Calculated properties

Q: What does r²SCAN give for a dilute As solute in ordered TiGe1.5Si0.5 (Pmma) (remark: it replaces Si; with a chemical potential of -0.27 eV for the replaced atom)?
A: The dissolution energy from the elemental solute is 0.04 eV.